{"compound": "silanol-terminated SiO2 (α-cristobalite, (101) face) with 4.9 single ≡Si–OH sites per nm²", "system": "N atom (in C6H20HfN3O3Sn; bonded to 2 C, Sn and Hf) of the adsorbed product of the step Sn-O-H* + Hf(NMe2)4 → Sn-O-Hf(NMe2)3* + HNMe2 (earlier: SnCl4 binds at O-H and loses Cl as HCl, then H2O replaces the grafted group's Cl with OH, releasing HCl (three times)), coverage 0.61 per nm²", "method": "PBEsol ΔSCF on r²SCAN+rVV10 geometries", "remark": "not checked against measurements; the product may have lower forms", "core-level N 1s binding-energy shift (relative to N bonded to 2 C and Hf in gaseous Hf(NMe2)4) [eV]": 1.55}